{"compound": "YNiP", "space_group": "P6₃/mmc, hexagonal", "system": "cobalt-for-nickel substitution, 1 out of 12", "method": "hybrid DFT (HSE06)", "density of electronic states g(E) within roughly 0.4 eV on either side of the Fermi level [states/eV per atom]": 0.289}
{"compound": "Ta₇Nb", "space_group": "I4/mmm, tetragonal", "system": "(1 0 0) face, t_film = 11.6 Å", "method": "DFT (r2SCAN)", "work function Φ [eV]": 4.83}
{"compound": "Al₂Si₂O₇", "space_group": "P2₁/c, monoclinic", "method": "SevenNet-l3i5 (machine-learned potential)", "remark": "without LO-TO splitting", "highest Γ-point phonon frequency [1/cm]": 1173}
{"compound": "Ti₃CoSi₂", "space_group": "Pnnm, orthorhombic", "method": "DFT-PBEsol", "incompressibility [GPa]": 165}
{"compound": "ringwoodite (Mg₂SiO₄)", "system": "cobalt-for-silicon substitution, 1 out of 8", "method": "hybrid DFT (HSE06)", "remark": "doubtful: it includes the strain energy of another functional's geometry", "substitutional energy [eV]": 6.68}
{"compound": "Ir2CoZn", "space_group": "P4mm", "method": "DFT-PBEsol", "density of electronic states g(E) within roughly 0.2 eV on either side of the Fermi level [states/eV per atom]": 0.898, "average band velocity magnitude at E_F [10⁵ m/s]": 3.284, "spin polarization near the Fermi level [%]": -0.18, "G_H [GPa]": 125.7, "aggregate Young's modulus Y (VRH) [GPa]": 321.6, "elastic constant C11 [GPa]": 475.6}
{"compound": "Co₆PdNi", "space_group": "P3m1, trigonal", "method": "DFT-PBEsol", "atomic volume [Å3/atom]": 11.0}
{"compound": "Ni₃Ge₂", "space_group": "R3̄m, rhombohedral", "method": "DFT-PBEsol", "calculated band gap [eV]": 0.00}
{"compound": "BeHg₃Te₂S₂", "space_group": "Amm2, orthorhombic", "method": "mBEEF", "remark": "doubtful: the gap is so narrow that the bands may be crossed or inverted", "calculated band gap [eV]": 0.09}
{"compound": "Rb₃SF", "space_group": "Pm3̄m, cubic", "method": "DFT (r2SCAN)", "G_H [GPa]": 13.00, "aggregate Young's modulus Y (VRH) [GPa]": 33.07, "elastic constant C11 [GPa]": 56.16, "elastic constant C12 [GPa]": 8.14, "elastic constant C44 [GPa]": 8.40, "Poisson's ratio (Voigt–Reuss–Hill average)": 0.272}
{"compound": "SrZn2Al6", "space_group": "P4/mmm", "system": "neutral Sr-on-Al antisite (site 1 of 3), 36-atom cell, from the pure elements", "method": "r2SCAN+SOC", "formation energy [eV]": 1.15}
{"compound": "AlB2-type TiB₂", "space_group": "P6/mmm, hexagonal", "system": "aluminum-for-titanium substitution, 1 out of 8", "method": "DFT (LDA)", "remark": "doubtful: it includes the strain energy of another functional's geometry", "substitutional energy [eV]": 3.57}
{"compound": "Ta₅Ru", "space_group": "C2/m, monoclinic", "system": "(1 0 0) face, t_film = 19.4 Å", "method": "DFT (LDA)", "remark": "doubtful: it includes the strain energy of another functional's geometry", "surface formation energy [J/m^2]": 3.73}
{"compound": "IrCuAl2", "space_group": "Cmme", "system": "(110) surface, 4.3 Å film", "method": "rev-vdW-DF2", "remark": "doubtful: it includes the strain energy of another functional's geometry", "surface formation energy [J/m^2]": 1.77}
{"compound": "CuCrS2", "space_group": "R3m", "system": "(11-20) surface, 5.2 Å film", "method": "WC", "highest spin magnetic moment among all atomic sites [μ_B]": 3.107}
{"compound": "MgAlGaSnAs₄", "space_group": "I4̄, tetragonal", "method": "DFT (r2SCAN)", "atomic volume [Å3/atom]": 25.1}